HSE06 (partly with r2SCAN force constants) + T-matrix and Boltzmann transport run on magnesium oxide (space group #225), Nb(Mg), defect charge +3, concentration 1e20 cm⁻³, carrier-phonon scattering not included (remark: the same calculation in r2SCAN missed its lab check on dopants that give free carriers; the defect's scattering is probably a little low) finished: LTC at 300 K with a 20 nm boundary MFP = 14.9 W/m-K, LTC at 300 K with a 100 nm boundary MFP = 22.2 W/m-K, LTC at 300 K with a 1000 nm boundary MFP = 29.7 W/m-K
r2SCAN + T-matrix and Boltzmann transport run on carbon (space group #227), Be(C), defect charge -2, concentration 1e20 cm⁻³, carrier-phonon scattering not included (remark: this method missed its lab check on dopants that give free carriers) finished: κL (300 K, defect mass perturbation only) = 2170 W/m-K, phonon thermal conductivity at 300 K with defect-induced force-constant changes but no mass difference = 1270 W/m-K
PBEsol (partly with r2SCAN force constants) + T-matrix and Boltzmann transport run on wurtzite aluminum nitride (space group #186), vanadium replacing Al, neutral defect with 2 unpaired electrons, concentration 1 × 10²⁰ cm⁻³, directionally averaged (remark: the same calculation in r2SCAN missed its lab check; leaves out scattering by the defect's spin or reorientation) finished: κL (300 K, defect mass perturbation only) = 225 W/m-K, phonon thermal conductivity at 300 K with defect-induced force-constant changes but no mass difference = 219 W/m-K
r2SCAN + T-matrix and Boltzmann transport run on beta-Ga2O3 (space group C2/m), C on O's site, threefold (two tetrahedral Ga neighbors) O site, charge +4, C relaxed off the site, like an interstitial beside a vacancy, no free-carrier scattering, 1e20 defects/cm³, averaged over directions (remark: this method missed its lab check on dopants that give free carriers; the defect's scattering is probably a little low; rough, as a distortion around the defect is nearly unstable) finished: phonon thermal conductivity at 300 K with defect-induced force-constant changes but no mass difference = 9.56 W/m-K
HSE06 (partly with r2SCAN force constants) + T-matrix and Boltzmann transport run on silicon-I, Fe(Si), -1 charge state with 1 unpaired e⁻, excluding scattering by free carriers (remark: the same calculation in r2SCAN missed its lab check on dopants that give free carriers; leaves out scattering by the defect's spin or reorientation; rough, as it's largely extrapolated to long waves; rough, as its electronic state depends on the k-points) finished: κL at 300 K with 1 × 10²¹ defects/cm³ = 11.7 W/m-K
HSE06 (partly with r2SCAN force constants) + T-matrix and Boltzmann transport run on 4H-SiC (space group P63mc), O on C's site, 4H polytype, hexagonal (h) C site, charge +1, 1 unpaired electron, no free-carrier scattering, 1e20 defects/cm³, averaged over directions (remark: the same calculation in r2SCAN missed its lab check on dopants that give free carriers; the defect's scattering is probably a little low; leaves out scattering by the defect's spin or reorientation; from a small supercell, whose images affect the defect strongly) finished: LTC at 300 K with a 20 nm boundary MFP = 25.2 W/m-K, LTC at 300 K with a 100 nm boundary MFP = 53.2 W/m-K, LTC at 300 K with a 1000 nm boundary MFP = 100 W/m-K
HSE06 (partly with r2SCAN force constants) + T-matrix and Boltzmann transport run on zinc-blende gallium phosphide (space group #216), C(Ga), off-centre C configuration, q = -1, n_def = 1 × 10^20 cm^-3, phonon–electron scattering omitted (remark: the same calculation in r2SCAN missed its lab check on dopants that give free carriers; the defect's scattering is probably a little low; from a small supercell, whose images affect the defect strongly) finished: phonon thermal conductivity at 300 K with defect-induced force-constant changes but no mass difference = 44.0 W/m-K
PBEsol (partly with r2SCAN force constants) + T-matrix and Boltzmann transport run on indium gallium zinc oxide (space group #160), Zr(Ga), ordered host, defect charge +1, carrier scattering of phonons omitted, direction-averaged (remark: the same calculation in r2SCAN missed its lab check on dopants that give free carriers; the defect's scattering is probably a little low; the real, disordered material conducts heat much less well) finished: lattice contribution to the thermal conductivity at 300 K with 1 × 10¹⁷ defects per cm³ = 23.2 W/m-K, kL (300 K, defect conc. 1e18 cm⁻³) = 23.2 W/m-K, phonon thermal conductivity at 300 K and a defect density of 1 × 10¹⁹ cm⁻³ = 23.1 W/m-K, lattice heat conductivity for 1 × 10²⁰ defects per cubic centimetre at 300 K = 22.0 W/m-K, κL at 300 K with 1 × 10²¹ defects/cm³ = 17.0 W/m-K
r2SCAN + T-matrix and Boltzmann transport run on zinc-blende indium phosphide, Sc(In), electrically neutral (remark: this method missed its lab check) finished: lattice contribution to the thermal conductivity at 300 K with 1 × 10¹⁷ defects per cm³ = 64.1 W/m-K, kL (300 K, defect conc. 1e18 cm⁻³) = 62.8 W/m-K, phonon thermal conductivity at 300 K and a defect density of 1 × 10¹⁹ cm⁻³ = 53.3 W/m-K, lattice heat conductivity for 1 × 10²⁰ defects per cubic centimetre at 300 K = 27.9 W/m-K, κL at 300 K with 1 × 10²¹ defects/cm³ = 11.0 W/m-K
r2SCAN + T-matrix and Boltzmann transport run on sapphire (aluminum oxide), Si(i), defects of charge +4 at 1×10²⁰ cm⁻³, no scattering by free electrons or holes, mean over crystal directions (remark: this method missed its lab check on dopants that give free carriers; the defect's scattering is probably a little low) finished: lattice thermal conductivity at 300 K with defect scattering from force-constant changes only (defect mass neglected) = 28.5 W/m-K
r2SCAN + T-matrix and Boltzmann transport run on cubic aluminum arsenide, O(i), defect charge -2, concentration 1e20 cm⁻³, carrier-phonon scattering not included (remark: this method missed its lab check on dopants that give free carriers; the defect's scattering is probably a little low) finished: lattice thermal conductivity at 300 K with defect scattering from force-constant changes only (defect mass neglected) = 34.8 W/m-K
PBEsol (partly with r2SCAN force constants) + T-matrix and Boltzmann transport run on beta-silicon nitride, Er(Si), defects of charge -1 at 1×10²⁰ cm⁻³, no scattering by free electrons or holes, mean over crystal directions (remark: the same calculation in r2SCAN missed its lab check on dopants that give free carriers; the defect's scattering is probably a little low; this method makes the pure crystal's conductivity far too high) finished: phonon thermal conductivity at 300 K with defect-induced force-constant changes but no mass difference = 59.9 W/m-K
r2SCAN + T-matrix and Boltzmann transport run on cubic boron arsenide (space group #216), F(As), 1 x 10^20 uncharged defects per cm³, fluorine relaxed away from the ideal site (remark: this method missed its lab check) finished: LTC at 300 K with a 20 nm boundary MFP = 15.7 W/m-K, LTC at 300 K with a 100 nm boundary MFP = 33.0 W/m-K, LTC at 300 K with a 1000 nm boundary MFP = 52.4 W/m-K
HSE06 (partly with r2SCAN force constants) + T-matrix and Boltzmann transport run on cubic gallium arsenide, Au(Ga), defect charge -2, concentration 1e20 cm⁻³, carrier-phonon scattering not included (remark: the same calculation in r2SCAN missed its lab check on dopants that give free carriers; the defect's scattering is probably a little low; from a small supercell, whose images affect the defect strongly) finished: phonon thermal conductivity at 300 K with defect-induced force-constant changes but no mass difference = 29.4 W/m-K
r2SCAN + T-matrix and Boltzmann transport run on wurtzite indium nitride (space group #186), Zn(In), defect charge -1, concentration 1e20 cm⁻³, carrier-phonon scattering not included (remark: this method missed its lab check on dopants that give free carriers; the defect's scattering is probably a little low) finished: κ_lat perpendicular to c at 300 K = 85.6 W/m-K, c-axis lattice thermal conductivity κL at 300 K = 90.6 W/m-K
HSE06 (partly with r2SCAN force constants) + T-matrix and Boltzmann transport run on wurtzite gallium nitride (space group #186), Li(i), defects of charge +1 at 1×10²⁰ cm⁻³, no scattering by free electrons or holes, mean over crystal directions (remark: the same calculation in r2SCAN missed its lab check on dopants that give free carriers; the defect's scattering is probably a little low) finished: LTC at 300 K with a 20 nm boundary MFP = 17.3 W/m-K, LTC at 300 K with a 100 nm boundary MFP = 40.4 W/m-K, LTC at 300 K with a 1000 nm boundary MFP = 87.4 W/m-K
PBEsol (partly with r2SCAN force constants) + T-matrix and Boltzmann transport run on c-indium(III) oxide, Cr(In), C2-symmetric In site, charge +1, 2 unpaired electrons, no free-carrier scattering, 1e20 defects/cm³ (remark: the same calculation in r2SCAN missed its lab check on dopants that give free carriers; the defect's scattering is probably a little low; leaves out scattering by the defect's spin or reorientation) finished: LTC at 300 K with a 20 nm boundary MFP = 3.38 W/m-K, LTC at 300 K with a 100 nm boundary MFP = 5.62 W/m-K, LTC at 300 K with a 1000 nm boundary MFP = 9.48 W/m-K
PBEsol (partly with r2SCAN force constants) + T-matrix and Boltzmann transport run on zinc-blende GeSi (space group F-43m), Re on Si's site, ordered model, charge -1, no free-carrier scattering, 1e20 defects/cm³ (remark: the same calculation in r2SCAN missed its lab check on dopants that give free carriers; the real, disordered material conducts heat much less well) finished: κL (300 K, defect mass perturbation only) = 40.7 W/m-K, phonon thermal conductivity at 300 K with defect-induced force-constant changes but no mass difference = 64.2 W/m-K
HSE06 (partly with r2SCAN force constants) + T-matrix and Boltzmann transport run on rutile SnO2 (space group P42/mnm), Ge on Sn's site, neutral, 1e20 defects/cm³, averaged over directions (remark: the same calculation in r2SCAN missed its lab check) finished: κL (300 K, defect mass perturbation only) = 44.9 W/m-K, phonon thermal conductivity at 300 K with defect-induced force-constant changes but no mass difference = 44.8 W/m-K
HSE06 (partly with r2SCAN force constants) + T-matrix and Boltzmann transport run on c-boron nitride, C(N), defect charge -1, concentration 1e20 cm⁻³, carrier-phonon scattering not included (remark: the same calculation in r2SCAN missed its lab check on dopants that give free carriers; the defect's scattering is probably a little low) finished: LTC at 300 K with a 20 nm boundary MFP = 68.7 W/m-K, LTC at 300 K with a 100 nm boundary MFP = 222 W/m-K, LTC at 300 K with a 1000 nm boundary MFP = 567 W/m-K
PBEsol (partly with r2SCAN force constants) + T-matrix and Boltzmann transport run on B4 zinc oxide, Ti(Zn), defects of charge +2 at 1×10²⁰ cm⁻³, no scattering by free electrons or holes, mean over crystal directions (remark: the same calculation in r2SCAN missed its lab check on dopants that give free carriers; the defect's scattering is probably a little low) finished: phonon thermal conductivity at 300 K with defect-induced force-constant changes but no mass difference = 36.0 W/m-K
HSE06 (partly with r2SCAN force constants) + T-matrix and Boltzmann transport run on diamond-cubic Ge (space group Fd-3m), Cd on Ge's site, charge -2, no free-carrier scattering (remark: the same calculation in r2SCAN missed its lab check on dopants that give free carriers) finished: lattice contribution to the thermal conductivity at 300 K with 1 × 10¹⁷ defects per cm³ = 66.4 W/m-K, kL (300 K, defect conc. 1e18 cm⁻³) = 65.2 W/m-K, phonon thermal conductivity at 300 K and a defect density of 1 × 10¹⁹ cm⁻³ = 58.2 W/m-K, lattice heat conductivity for 1 × 10²⁰ defects per cubic centimetre at 300 K = 39.6 W/m-K, κL at 300 K with 1 × 10²¹ defects/cm³ = 17.7 W/m-K